Calculated properties

At the r²SCAN+rVV10 level, the reaction Al-O + CH3OH → Al-OCH3 + H-O of one molecule with one Al-O bond in vitreous Al$_{2}$O$_{3}$ (single reaction site picked for a low TS: breaking bond 2.08 Å, first shell of attacked Al 5 O, first shell of leaving O 3 Al, angles to the bond at leaving atom 88° and 125°) (remark: not checked against measurements; a learned potential made the glass; other bonds change too; the search is unsure in glasses with a metal) shows a pre-reaction complex (PRC) formation energy from the free gas molecule and the empty glass host of 1.04 eV.
According to rev-vdW-DF2//r²SCAN+rVV10, the reaction AsCl3(g) → AsCl2* + Cl* (dissociative adsorption; the two halves go to opposite ends of two neighbouring dimers) at whichever two nearby dimer atoms give the lowest path (bare Si and bare Si) on 2×1-reconstructed clean Si(001) (surface cell area 2.36 nm²) (remark: not checked against measurements) has a reaction energy at the most stable site found, from separated reactants to product of -3.03 eV.
According to RPBE//rev-vdW-DF2, the reaction MoH2(Cp)* → MoH2* + (Cp)* on Si-terminated tetragonal MoSi2(112) (remark: this method puts whole depositions too far uphill; the surface itself rearranges) has a reaction energy E$_{rxn}$, non-interacting separate adsorbates of 0.69 eV.
According to HSE06 on r²SCAN geometries, an O atom (bonded to 1 In, 1 Ga and 1 Zn; 3.18 Å from the defect) at an O vacancy holding two H (charge 0; as two H on metals; the missing O was bonded to 2 In and 1 Ga; nearest metals Ga at 1.9 Å, In at 2.3 Å, In at 2.3 Å, In at 3.5 Å and Zn at 4.0 Å) in amorphous InGaZnO4 of low density (4.75 g/cm³) (remark: such values missed their lab check; a learned potential made the glass; the sign means little, as η is near 1) has a C_Q(¹⁷O) of -4.31 MHz.
At the HISS level, amorphous indium zinc oxide (In:Zn = 1:5 in atomic ratio) with interstitial oxygen (at the position where it settles into a peroxide moiety at charge 0, one O threefold coordinated by Zn at 1.99, 2.01 and 2.30 Å, the other twofold at 1.96 and 2.05 Å) (remark: a learned potential made the glass; not checked against measurements, and a related check on crystals missed; a single hole may be bound too weakly; one site in one model) shows a (0/−) thermodynamic transition level below the conduction band edge of 0.12 eV, a (−/2−) thermodynamic transition level below the conduction band edge of 1.38 eV, a (0/−) thermodynamic transition level above the valence band edge of 2.69 eV and a (−/2−) thermodynamic transition level above the valence band edge of 1.43 eV.
At the transition-state theory on r²SCAN+rVV10 level, the reaction Ta-O + H2 → Ta-H + H-O of one molecule with one Ta-O bond in vitreous Ta$_{2}$O$_{5}$ (for one representative 2.02 Å Ta–O bond, attacked Ta coordinated by 6 O, leaving O by 2 Ta, Ta–O–Ta angle 167°) (remark: not checked against measurements; a learned potential made the glass; the search is unsure in glasses with a metal; reducing the cations instead may be far more favourable; the attacked bond doesn't fully break; a higher saddle may lie on the way; no tunnelling or back reaction) shows a log10 of the rate constant in s⁻¹ from the pre-reaction complex at 400 °C of -7.6, a log₁₀ of the pseudo-first-order rate constant per bond in s⁻¹, in equilibrium with gas at 1 bar and 400 °C of -12.0, a log10 of the rate constant in s⁻¹ from the pre-reaction complex at 900 °C of 0.1 and a log₁₀ of the pseudo-first-order rate constant per bond in s⁻¹, in equilibrium with gas at 1 bar and 900 °C of -4.1.
According to transition-state theory on r²SCAN+rVV10, the reaction [C8H17O3P]H* + RuO4 → [C8H17O3P]ORuO2(OH)* at a full inhibitor layer of octylphosphonic acid (bound by OctPO3H2 + NH2* → PC8H18O3* + NH3; 4.3 per nm²), less one molecule per cell, on a-Si$_{3}$N$_{4}$ with 4.3 NH$_{2}$/nm² and 4.3 NH/nm² (supercell area 1.16 nm², p$_{gas}$ = 10 Pa) (remark: not checked against measurements; an unconfirmed saddle; its edge-sharing tetrahedra may be unusually reactive; one patch of a glass that a learned potential made; the reference layer relaxed to a lower form; the slab has a lower form; with estimated vibrations) has an activation energy of the reaction from the adsorbed state, from the local Arrhenius slope at 250 °C of 0.91 eV, a log10 of the prefactor of the reaction from the adsorbed state in s⁻¹ at 250 °C of 11.9, a log10 of the rate constant from the adsorbed state in s⁻¹ at 250 °C of 3.1, a log10 of the rate constant of the reverse reaction in s⁻¹ at 250 °C of -5.7 and a log10 of the reactive sticking probability at 250 °C of -9.5.
At the r²SCAN+rVV10 level, wurtzite Al$_{0.75}$Sc$_{0.25}$N containing 16.7 at.% yttrium relative to total cations ((0001) film, biaxial strain ε = +2%, one quasi-random cation arrangement in an Al$_{28}$Sc$_{12}$Y$_{8}$N$_{48}$ cell) shows a mean Born effective charge of Al, ⊥ c of 2.66 e, an average Born effective charge of Al, ∥ c of 2.78 e, a mean Born effective charge of Y, ⊥ c of 3.20 e, an average Born effective charge of Y, ∥ c of 3.47 e, a mean Born effective charge of Sc, ⊥ c of 2.99 e and an average Born effective charge of Sc, ∥ c of 3.38 e.
According to r²SCAN+rVV10, a shorted MIM structure with VN(001) plates and a (001)-oriented P4mm PbTiO$_{3}$ insulator (17 cation planes thick, ending in TiO2, rock-salt VN strained to fit the film, abrupt single-domain model, at the interface that the polarization points away from) (remark: not checked against measurements; the electrode is strained by up to 5.3%) has a number of contacts from film O to electrode V, normalized by interface area of 13.3 per nm², a shortest O(film)–V(electrode) distance of 2.04 angstrom, a mean interfacial bond length between film O and electrode V of 2.04 angstrom, a number of contacts from film Ti to electrode N, normalized by interface area of 6.6 per nm², a shortest Ti(film)–N(electrode) distance of 2.27 angstrom and an average Ti–N contact length (Ti in the film, N in the electrode) of 2.27 angstrom.
At the r²SCAN on HSE06 geometries level, a vacancy of Hf next to a vacancy of O in monoclinic HfO2 (P21/c) (charge -3, spin 1/2, on the O site with 3 Hf at a mean 2.08 Å, about C1 symmetry, nucleus: O with 2 Hf at 1.93 Å, 3.74 Å from the atom with the most spin) shows a ¹⁷O C$_{Q}$ of 1.54 MHz and a ∫(ρ↑ − ρ↓) dV over the atom's Voronoi cell of 0.025 electrons.
At the RPBE//rev-vdW-DF2 level, CH3OH adsorbed on Ru(10-15) precovered with 1.8 PhEt per nm² (1.69 nm² cell, PhEt: ethylbenzene) (remark: the same calculation in rev-vdW-DF2 missed its lab check on clean surfaces) shows an E$_{ad}$ (negative = bound) of 0.11 eV.
At the HSE06 on r²SCAN geometries level, an O atom (bonded to 1 In and 3 Zn; 3.25 Å from the defect) at interstitial H (charge -1; as H on metal; nearest metals Zn at 1.7 Å, Zn at 1.8 Å, Zn at 2.5 Å, Zn at 2.6 Å and Zn at 3.0 Å) in non-crystalline In-Zn oxide of metal composition In:Zn = 1:3 (remark: such values missed their lab check; a learned potential made the glass; usually not the lowest form at this charge; includes a lasting rearrangement of the glass; the sign means little, as η is near 1) shows a C_Q(¹⁷O) of 3.37 MHz.
According to r²SCAN-D4//ωB97X-D3(BJ), the gas-phase electron-impact dissociative ionization FeO$_{2}$ + e⁻ → O⁺ + FeO + 2e⁻ (remark: not checked against measurements; a ground state's spin is unsure) has a thermodynamic threshold (T = 0 K) of 18.29 eV.
At the ωB97M-V//r²SCAN+rVV10 level, the reaction [C5H13O2Si]* + Ru(chd)(CO)3 → [C5H13O2Si]Ru(chd)(CO)2* + CO (Ru(chd)(CO)3 = tricarbonyl(1,3-cyclohexadiene)ruthenium) at a full inhibitor layer of trimethoxy(propyl)silane (bound by Si(nPr)(OMe)3 + H* → SiC5H13O2* + CH4O; 2.8 per nm²) on amorphous SiO2 with 4.1 OH per nm² (1.45 nm² cell) (remark: not checked against measurements; an unconfirmed saddle; one patch of a glass that a learned potential made; the slab has a lower form) shows a transition-state energy relative to the separated reactants of 1.14 eV and an activation barrier relative to the adsorbed state of 1.80 eV.
According to transition-state theory on rev-vdW-DF2//r²SCAN+rVV10, the reaction MoCl5 → MoCl4* + Cl* at a full inhibitor layer of 3-hexyne (bound by hexyne → C6H9* + ½ H2; 2.7 per nm²), less one molecule per cell, on bare Cu(111) (1.48 nm² cell, gas at 10 Pa) (remark: not checked against measurements; an unconfirmed saddle; the inhibitors move aside, over an unknown barrier; the product can fall back, so it assumes a further step that takes 1 s; with estimated vibrations) has a log10 of the site-normalized net reaction rate in s⁻¹ at 250 °C, with competing channels neglected of -1.0, a log10 of the site-normalized net reaction rate in s⁻¹ at 400 °C, with competing channels neglected of -0.7 and a log10 of the site-normalized net reaction rate in s⁻¹ at 550 °C, with competing channels neglected of -0.5.
At the r²SCAN-D4//ωB97X-D3(BJ) level, bond breaking in a free VS molecule to give neutral V and S atoms (remark: not checked against measurements; a ground state's spin is unsure) shows an energy required to break the bond at T = 0 K of 5.15 eV.
According to PW6B95-D3(BJ)//ωB97X-D3(BJ), the entrance-channel complex of the gas-phase PtCl₂(CO) + SiH₂Cl₂ → Pt(SiH₂Cl)Cl₃(CO) oxidative addition (multiplicity = 1) (remark: not checked against measurements) has an enthalpy at 298 K with respect to the infinitely separated reactants of -83.6 kJ/mol.
According to RPBE//rev-vdW-DF2, the reaction CH3C* → CH3* + C* on Si-terminated PtSi(011) (axes b < a < c) (remark: not checked against measurements; the surface itself rearranges) has a reaction energy E$_{rxn}$, non-interacting separate adsorbates of 0.25 eV.
According to rev-vdW-DF2, the reaction CH3OH* + Cl* → CH3O* + HCl* on Ir(111) precovered with 7.8 Cl per nm² (1.03 nm² cell) (remark: this method missed its lab check on clean surfaces' barriers; the barrier may be too high, as the path starts above the reactants' lowest state; the layer rearranges into a higher form than its reference, and a lower one may exist; the search may have missed a lower arrangement of the layer; it binds differently on the clean surface) has a TS energy shift, covered minus clean surface, gas-referenced of 0.89 eV.
At the PBEsol on r²SCAN geometries level, substitutional C solute on the In site at the (0001) growth fault (I1) in InN (P6$_{3}$mc, #186) (q = +1) (remark: not checked against measurements) shows a dopant segregation energy at the site closest to the fault plane, taken from the side of the polar fault with the lower dopant energy, negative values meaning segregation is favored of 0.168 eV and a minimum segregation energy over sites near the planar fault, for the side of the polar fault on which the defect has the lower energy, negative if bound to the fault of -0.001 eV.
According to PBE0-D3(BJ)//ωB97X-D3(BJ), dissociative electron capture by MoO$_{2}$(NH$_{2}$) in the gas phase giving MoO$_{2}$ + NH$_{2}$⁻ (remark: not checked against measurements) has a thermodynamic threshold (T = 0 K) of 3.59 eV.
According to r²SCAN, an O vacancy near the nitrided SiO$_{2}$/4H-SiC interface (polar faces) (nitrided SiO$_{2}$/4H-SiC(000$\bar{1}$) interface 2 (C face), 5.4 Å into the a-SiO$_{2}$, site coordinated by 2 Si) (remark: one site in one model; a lower state of another sort isn't counted; not converged with the cell's size; the same calculation in HSE06 missed its lab check) has a trap energy E$_{T}$ − E$_{V}$ for the +2/0 transition, with E$_{V}$ of 4H-SiC of 0.27 eV.
According to HSE06 on r²SCAN geometries, a Ga atom (bonded to 4 O; 3.29 Å from the defect) at an O vacancy holding one H (charge -1; as H on metal; the missing O was bonded to 1 Ga and 3 Zn; nearest metals Ga at 1.5 Å, Zn at 1.7 Å, Zn at 1.8 Å, Zn at 2.0 Å and Ga at 3.3 Å) in non-crystalline Ga-Zn oxide of metal composition Ga:Zn = 1:1 (remark: such values missed their lab check; a learned potential made the glass; metals trap two of the electrons, and in HSE06 such forms are almost never as stable as charge +1) has a ⁷¹Ga NMR quadrupolar coupling parameter C_Q of -26.1 MHz.
According to LDA, wurtzite GaN with Y on 33.3% of the cation sites ((0001) film at -2% biaxial strain, one quasi-random Ga32Y16N48 cell, uniform polarization reversal through the layered hexagonal structure) (remark: the same calculation in r2SCAN+rVV10 missed its lab check; real films switch at far lower fields) has a forward intrinsic coercive field (maximum-slope estimate from the switching path) of 33.4 MV/cm and an intrinsic coercive field for backward switching, from the steepest slope of the energy path of 37.4 MV/cm.